DFT results

ωB97M-V//ωB97X-D3(BJ) gives the Cl⁻ + SiCl₂⁺ ion-pair channel of gas-phase SiCl₃ under electron impact (remark: not checked against measurements) a thermodynamic energy threshold E_thr at 0 K of 8.74 eV.
r2SCAN-D4//ωB97X-D3(BJ) predicts that the gas-phase dissociative electron attachment e⁻ + Sn(tBu)(NMe2)2 → Sn(tBu)(NMe2) + NMe2⁻ (remark: not checked against measurements) has a thermodynamic energy threshold E_thr at 0 K of 0.79 eV.
CCSD(T)//ωB97X-D3(BJ) predicts that the gas-phase dissociative electron attachment e⁻ + ZrEtCl3 → ZrCl3 + C2H5⁻ (remark: not checked against measurements) has a thermodynamic energy threshold E_thr at 0 K of 3.07 eV.
PBE0-D3(BJ)//ωB97X-D3(BJ) predicts that the gas-phase dissociative electron attachment e⁻ + MoO2Me → Mo(O)Me⁻ + O (remark: not checked against measurements; a ground state's spin is unsure) has a thermodynamic energy threshold E_thr at 0 K of 5.45 eV.
ωB97M-V//ωB97X-D3(BJ) predicts that the gas-phase dissociative electron attachment e⁻ + Ti(OiPr)2 → Ti(OiPr)⁻ + OiPr (remark: not checked against measurements) has a thermodynamic energy threshold E_thr at 0 K of 4.17 eV.
PBE0-D3(BJ)//ωB97X-D3(BJ) gives dissociative ionization of gaseous GaHCl₂ into GaHCl + Cl⁺ + 2 e⁻ by electron impact (remark: not checked against measurements) a thermodynamic energy threshold E_thr at 0 K of 17.25 eV.
PBE0-D3(BJ)//ωB97X-D3(BJ) gives dissociative electron capture by gaseous HfHCl to give HfH⁻ and atomic chlorine (remark: not checked against measurements) a thermodynamic energy threshold E_thr at 0 K of 4.80 eV.
B2GP-PLYP-D3(BJ)//ωB97X-D3(BJ) gives the H⁻ + Ir(CO)₄⁺ ion-pair channel of gas-phase IrH(CO)₄ under electron impact (remark: not checked against measurements) a thermodynamic energy threshold E_thr at 0 K of 9.44 eV.
CCSD(T)//ωB97X-D3(BJ) predicts that the H⁻ + SiH(OSiH₃)⁺ ion-pair channel of gas-phase SiH₂(OSiH₃) under electron impact (remark: not checked against measurements) has a thermodynamic energy threshold E_thr at 0 K of 10.11 eV.
r2SCAN-D4//ωB97X-D3(BJ) predicts that the gas-phase dissociative electron attachment e⁻ + InCl3(NCMe) → InCl2(NCMe)⁻ (as loosely held pieces) + Cl (NCMe: acetonitrile) (remark: not checked against measurements) has a thermodynamic energy threshold E_thr at 0 K of 0.81 eV.
PBE0-D3(BJ)//ωB97X-D3(BJ) gives dissociative ionization of gaseous HfCl₃I into HfCl₂I + Cl⁺ + 2 e⁻ by electron impact (remark: not checked against measurements) a thermodynamic energy threshold E_thr at 0 K of 18.15 eV.
ωB97M-V//ωB97X-D3(BJ) gives the gas-phase dissociative electron attachment e⁻ + InMe(NH3) → In(NH3)⁻ (as loosely held pieces) + CH3 (remark: not checked against measurements) a thermodynamic energy threshold E_thr at 0 K of 2.18 eV.
r2SCAN-D4//ωB97X-D3(BJ) predicts that the H⁻ + HNO⁺ ion-pair channel of gas-phase H₂NO under electron impact (remark: not checked against measurements) has a thermodynamic energy threshold E_thr at 0 K of 12.25 eV.
PBE0-D3(BJ)//ωB97X-D3(BJ) gives the gas-phase dissociative electron attachment e⁻ + Y(tBu)Cl2 → YCl2⁻ + tBu (remark: not checked against measurements) a thermodynamic energy threshold E_thr at 0 K of 1.03 eV.
CCSD(T)//ωB97X-D3(BJ) predicts that the gas-phase dissociative ionization e⁻ + NHMe → CH3 + NH⁺ + 2 e⁻ (parent molecule: methylaminyl radical) (remark: not checked against measurements; a ground state's spin is unsure; spin-contaminated) has a thermodynamic energy threshold E_thr at 0 K of 16.73 eV.
B2GP-PLYP-D3(BJ)//ωB97X-D3(BJ) gives the gas-phase dissociative electron attachment e⁻ + Hf(OEt) → Hf + OEt⁻ (remark: not checked against measurements; an atom's spin-orbit lowering may be too small) a thermodynamic energy threshold E_thr at 0 K of 3.70 eV.